According to rev-vdW-DF2, BiTaP2Cl2 (P-6m2) has a ΔE<sub>f</sub> of 0.01 eV atom⁻¹.
According to DFT-r2SCAN, ZnAgF<sub>3</sub> (Pnma, No. 62) has a ΔE<sub>f</sub> of -2.04 eV atom⁻¹.
At the PET-OMAD-S (machine-learned potential) level, Pt<sub>2</sub>KS<sub>3</sub> (R-3m, No. 166) shows a ΔE<sub>f</sub> of -0.72 eV atom⁻¹.
At the PBE+D3(BJ) level, W2Mo2SSe7 (Pm) shows a ΔE<sub>f</sub> of -0.66 eV atom⁻¹.
At the DFT-PBE level, SiGe (Imm2) shows a ΔE<sub>f</sub> of 0.02 eV atom⁻¹.
According to DFT-r2SCAN, NaBiS2 (Fdd2) has a ΔE<sub>f</sub> of -0.88 eV atom⁻¹.
At the PBE+D3(BJ) level, H2TaVS6 (R3) shows a ΔE<sub>f</sub> of -0.49 eV atom⁻¹.
At the DFT-PBE level, TiWN2 (P-6m2) shows a ΔE<sub>f</sub> of -1.00 eV atom⁻¹.